DFT results

DFT-r2SCAN gives Y7ScO12 [C2/c] an electric field gradient Vzz at Sc of 4.13 ×10²¹ V/m², a quadrupole asymmetry parameter for scandium of 0.24, an unsigned quadrupole coupling constant (QCC) of Sc of 22.0 MHz and a max. NQR freq. (Sc) of 4.68 MHz.
r²SCAN+rVV10 gives RbAcVS4 [P21/m] an electric field gradient Vzz at Rb of 1.54 ×10²¹ V/m², a quadrupole asymmetry parameter for rubidium of 0.12, an unsigned quadrupole coupling constant (QCC) of Rb of 4.96 MHz, a max. NQR freq. (Rb) of 2.49 MHz, an electric field gradient Vzz at Ac of 18.7 ×10²¹ V/m² and a quadrupole asymmetry parameter for actinium of 0.54.
DFT-r2SCAN predicts that Ni2Pt8Rh3 [P-1, No. 2] has an electric field gradient Vzz at Ni of 2.71 ×10²¹ V/m², a quadrupole asymmetry parameter for nickel of 0.70, an unsigned quadrupole coupling constant (QCC) of Ni of 10.6 MHz and a max. NQR freq. (Ni) of 5.73 MHz.
DFT-r2SCAN predicts that Ga3La3RhSi2 [P-62m, No. 189] has an electric field gradient Vzz at Ga of -8.97 ×10²¹ V/m², a quadrupole asymmetry parameter for gallium of 0.11, an unsigned quadrupole coupling constant (QCC) of Ga of 37.1 MHz, a max. NQR freq. (Ga) of 18.6 MHz, an electric field gradient Vzz at Si of -5.63 ×10²¹ V/m² and a quadrupole asymmetry parameter for silicon of 0.00.
DFT-r2SCAN predicts that Y2MgCo2 [P4/mbm] has an electric field gradient Vzz at Y of 6.20 ×10²¹ V/m², a quadrupole asymmetry parameter for yttrium of 0.11, an electric field gradient Vzz at Mg of 1.13 ×10²¹ V/m², a quadrupole asymmetry parameter for magnesium of 0.00, an unsigned quadrupole coupling constant (QCC) of Mg of 5.44 MHz and a max. NQR freq. (Mg) of 1.63 MHz.
DFT-r2SCAN predicts that GdPt2In [P63/mmc] has an electric field gradient Vzz at Gd of -8.31 ×10²¹ V/m², a quadrupole asymmetry parameter for gadolinium of 0.00, an unsigned quadrupole coupling constant (QCC) of Gd of 255 MHz, a max. NQR freq. (Gd) of 128 MHz, an electric field gradient Vzz at In of 15.9 ×10²¹ V/m² and a quadrupole asymmetry parameter for indium of 0.00.
DFT-r2SCAN predicts that AcHNiSb [P3m1, No. 156] has an electric field gradient Vzz at Ac of 5.92 ×10²¹ V/m², a quadrupole asymmetry parameter for actinium of 0.00, an electric field gradient Vzz at Ni of 3.34 ×10²¹ V/m², a quadrupole asymmetry parameter for nickel of 0.00, an unsigned quadrupole coupling constant (QCC) of Ni of 13.1 MHz and a max. NQR freq. (Ni) of 6.54 MHz.
DFT-r2SCAN gives C3Mn2Mo4Zn3 [C2/c, No. 15] an electric field gradient Vzz at Mn of 0.69 ×10²¹ V/m², a quadrupole asymmetry parameter for manganese of 0.90, an unsigned quadrupole coupling constant (QCC) of Mn of 5.54 MHz and a max. NQR freq. (Mn) of 1.49 MHz.
DFT-r2SCAN predicts that FeInZr2 [P4/mmm, No. 123] has an electric field gradient Vzz at In of -5.27 ×10²¹ V/m², a quadrupole asymmetry parameter for indium of 0.00, an unsigned quadrupole coupling constant (QCC) of In of 98.3 MHz and a max. NQR freq. (In) of 16.4 MHz.
r²SCAN+rVV10 gives C20H17ClN2O4 [P1, No. 1] an electric field gradient Vzz at Cl of 0.87 ×10²¹ V/m², a quadrupole asymmetry parameter for chlorine of 0.14, an unsigned quadrupole coupling constant (QCC) of Cl of 1.73 MHz and a max. NQR freq. (Cl) of 0.866 MHz.
DFT-r2SCAN gives HKO3Te [P-1, No. 2] an electric field gradient Vzz at K of 2.80 ×10²¹ V/m², a quadrupole asymmetry parameter for potassium of 0.21, an unsigned quadrupole coupling constant (QCC) of K of 4.08 MHz, a max. NQR freq. (K) of 2.05 MHz, an electric field gradient Vzz at H of 2.76 ×10²¹ V/m² and a quadrupole asymmetry parameter for hydrogen of 0.07.
r²SCAN+rVV10 gives Sn5GeTe7 [C2/m] an electric field gradient Vzz at Ge of 2.98 ×10²¹ V/m², a quadrupole asymmetry parameter for germanium of 0.56, an unsigned quadrupole coupling constant (QCC) of Ge of 14.1 MHz and a max. NQR freq. (Ge) of 2.29 MHz.
DFT-r2SCAN gives Gd7O12Y [I2_12_12_1, No. 24] an electric field gradient Vzz at Y of -5.53 ×10²¹ V/m² and a quadrupole asymmetry parameter for yttrium of 0.27.
DFT-r2SCAN gives CaAu2Ga [R-3m] an electric field gradient Vzz at Ca of -1.17 ×10²¹ V/m², a quadrupole asymmetry parameter for calcium of 0.00, an unsigned quadrupole coupling constant (QCC) of Ca of 1.15 MHz, a max. NQR freq. (Ca) of 0.247 MHz, an electric field gradient Vzz at Ga of 8.74 ×10²¹ V/m² and a quadrupole asymmetry parameter for gallium of 0.00.
r²SCAN+U+rVV10 gives Cl6CoNiRb [P312, No. 149] an electric field gradient Vzz at Cl of 14.2 ×10²¹ V/m², a quadrupole asymmetry parameter for chlorine of 0.95, an unsigned quadrupole coupling constant (QCC) of Cl of 28.0 MHz and a max. NQR freq. (Cl) of 16.0 MHz.
DFT-r2SCAN gives AlBaPdSi2 [I-4m2, No. 119] an electric field gradient Vzz at Si of 2.80 ×10²¹ V/m² and a quadrupole asymmetry parameter for silicon of 0.01.
DFT-r2SCAN predicts that Ag3Au8In2 [Cmmm] has an electric field gradient Vzz at In of -13.4 ×10²¹ V/m², a quadrupole asymmetry parameter for indium of 0.25, an unsigned quadrupole coupling constant (QCC) of In of 249 MHz and a max. NQR freq. (In) of 41.4 MHz.
DFT-r2SCAN predicts that InMg2Pt3 [P-3m1, No. 164] has an electric field gradient Vzz at Mg of 0.15 ×10²¹ V/m², a quadrupole asymmetry parameter for magnesium of 0.00, an unsigned quadrupole coupling constant (QCC) of Mg of 0.716 MHz, a max. NQR freq. (Mg) of 0.215 MHz, an electric field gradient Vzz at In of -1.81 ×10²¹ V/m² and a quadrupole asymmetry parameter for indium of 0.00.
DFT-r2SCAN predicts that Mo6Nb2W [C2/m, No. 12] has an electric field gradient Vzz at Nb of 1.41 ×10²¹ V/m², a quadrupole asymmetry parameter for niobium of 0.97, an unsigned quadrupole coupling constant (QCC) of Nb of 10.9 MHz, a max. NQR freq. (Nb) of 1.67 MHz, an electric field gradient Vzz at W of -5.43 ×10²¹ V/m² and a quadrupole asymmetry parameter for tungsten of 0.70.
DFT-r2SCAN predicts that Y3PtIn3Sn2 [P-62m] has an electric field gradient Vzz at Y of 0.95 ×10²¹ V/m², a quadrupole asymmetry parameter for yttrium of 0.81, an electric field gradient Vzz at In of -10.8 ×10²¹ V/m², a quadrupole asymmetry parameter for indium of 0.16, an unsigned quadrupole coupling constant (QCC) of In of 201 MHz and a max. NQR freq. (In) of 33.4 MHz.
DFT-r2SCAN gives FO8PaS2 [P-3m1, No. 164] an electric field gradient Vzz at Pa of 17.7 ×10²¹ V/m², a quadrupole asymmetry parameter for protactinium of 0.00, an electric field gradient Vzz at S of -4.87 ×10²¹ V/m², a quadrupole asymmetry parameter for sulfur of 0.00, an unsigned quadrupole coupling constant (QCC) of S of 8.17 MHz and a max. NQR freq. (S) of 4.09 MHz.
DFT-r2SCAN gives AsC2Zr4 [Cmcm, No. 63] an electric field gradient Vzz at C of -0.62 ×10²¹ V/m², a quadrupole asymmetry parameter for carbon of 0.30, an electric field gradient Vzz at As of -8.15 ×10²¹ V/m², a quadrupole asymmetry parameter for arsenic of 0.71, an unsigned quadrupole coupling constant (QCC) of As of 61.3 MHz and a max. NQR freq. (As) of 33.1 MHz.
DFT-r2SCAN gives scheelite-type potassium perrhenate an electric field gradient Vzz at K of -0.81 ×10²¹ V/m², a quadrupole asymmetry parameter for potassium of 0.00, an unsigned quadrupole coupling constant (QCC) of K of 1.19 MHz, a max. NQR freq. (K) of 0.593 MHz, an electric field gradient Vzz at Re of 3.77 ×10²¹ V/m² and a quadrupole asymmetry parameter for rhenium of 0.00.
DFT-r2SCAN gives AgAsO3 [C2/c, No. 15] an electric field gradient Vzz at As of -17.1 ×10²¹ V/m², a quadrupole asymmetry parameter for arsenic of 0.48, an unsigned quadrupole coupling constant (QCC) of As of 129 MHz and a max. NQR freq. (As) of 66.7 MHz.